Simulation summary

Q: What does r2SCAN+U give for Mg₃V₄P₆O₂₄ [P-1, No. 2]?
A: The magnetic moment is 0.0 Bohr magnetons per atom.

Task: estimate the DFT-r2SCAN result for Mn2Te3 [P21/m].
Answer: magnetic moment 1.6 Bohr magnetons per atom

Q: What does DFT-r2SCAN give for MnNa₂Sb₂S₆ [C2/m, No. 12]?
A: The magnetic moment is 0.3 Bohr magnetons per atom.

Task: estimate the r2SCAN+rVV10 result for the potassium silver indium bromide KAgInBr₆ [P312, No. 149].
Answer: magnetic moment 0.1 Bohr magnetons per atom